{"compound": "rhombohedral ZnIn₂Se₄", "space_group": "R3m", "method": "SevenNet-l3i5+D3(BJ) (machine-learned potential)", "remark": "without LO-TO splitting", "highest phonon wavenumber at q = 0 (without LO–TO splitting) [cm-1]": 231}